Simulation summary

[r2SCAN+D3(BJ)-ATM] CdSn₂O₃ (C2/m, No. 12), -1.2% axial strain in the [010] direction: hole mass (harmonic mean over directions) = 1.663 m_e, energy relative to the unstrained cell = 1.244 meV/atom, uniaxial stress, positive in tension = -1.910 GPa
[DFT-PBEsol] Mg3P2 (P-3m1): elastic Debye temperature = 445.5 K
[PBE0@PBE] ordered In₀.₅Ga₀.₅P₀.₅As₀.₅ (P-4m2, No. 115), +1.5% biaxial strain parallel to (001): calculated band gap = 1.74 eV
[DFT (LDA)] SnMoS₄ (P-6m2, No. 187), +3% axial strain in the [0001] direction (remark: doubtful: the gap is so narrow that the bands may be crossed or inverted): calculated band gap = 0.05 eV
[DFT (r2SCAN)] dhcp Al: density = 2.814 g/cm³, mean distance to the nearest neighbour = 2.818 Å, lattice constant a = 2.818 Å, lattice constant c = 9.260 Å, shortest distance from Al to another atom = 2.818 Å [measured: Al (cubic, Fm-3m): density 2.7 g/cm³ (293 K)]
[DFT-PBEsol] Ag₂CuAl (P2/m, No. 10) (remark: doubtful): energy relative to the Cm order with 100% unlike pairs = 12.70 meV/atom
[MACE-MPA-0 (machine-learned potential)] Ti2NbTa2C5 (R3m), -3% uniaxial strain along [0001]: energy relative to the unstrained cell = 14.28 meV/atom, uniaxial stress, positive in tension = -14.01 GPa
[revTPSS] Sn₃Ge₂C (Imm2, No. 44): calculated band gap = 0.00 eV
[DFT-PBE] Sr₂RuNbO₆ (P4/mmm, No. 123), +1% biaxial strain parallel to (001): lattice constant a = 4.073 Å, lattice constant c = 7.938 Å, density = 5.866 g/cm³, mean distance to the nearest neighbour = 2.145 Å, shortest distance from Ru to its first shell of neighbours = 2.022 Å, longest distance from Ru to its first shell of neighbours = 2.037 Å
[PBE+D3(BJ)] WVS₃Se (P3m1, No. 156), +1.6% biaxial strain parallel to (0001): magnetic moment = 0.14 μB/atom
[DFT-PBEsol] MgCdCuO₃ (P3m1, No. 156): magnetic moment = 0.10 μB/atom
[GFN1-xTB (tight binding)] ordered Ge₀.₁Si₀.₉ (Cm, No. 8), at p = 6 GPa: calculated band gap = 0.40 eV